crystal; space group; case; method; remark; work function [eV]
WFe2Al; P4/mmm; (110) facet, thickness t = 16.1 Å; GGA-PBEsol; -; 4.83
SnSb3; R-3m; (10-11) facet, thickness t = 12.3 Å; GGA-PBEsol; -; 4.25
Y3Sc2AlN6; C2/m; (010) facet, thickness t = 4.9 Å; r²SCAN; doubtful; 2.75
Zr4NS; -; (110) film, about 8 Å thick ({100} on the underlying tetragonal axes); GGA-PBEsol; -; 3.15
Ca2CuGe2; C2/m; (010) facet, thickness t = 6.5 Å; LDA; -; 3.68
Co2PtPd; P4/mmm; (110) facet, thickness t = 5.6 Å; r²SCAN; -; 4.87
BaGeAs; P-6m2; (11-20) facet, thickness t = 4.6 Å; optB88-vdW; -; 3.23
Mg2ZnSi; Amm2; (010) facet, thickness t = 11.7 Å; BLYP; -; 3.60
Ti6In2N; Fm-3m; (111) facet, thickness t = 4.8 Å; HSE; -; 4.62
Ca3CuIn3Si2; P-62m; (10-10) facet, thickness t = 12.5 Å; HSE03; -; 3.13
Ta4FeRh; P4/mcc; (101) facet, thickness t = 3.9 Å; GGA-PBEsol; -; 4.36
Sc2Ni2Zn; -; (010) surface slab, approximately 8 Å thick, indexed in the ordered unit cell, with Pt on the outermost Ni sites; GGA-PBEsol; -; 4.17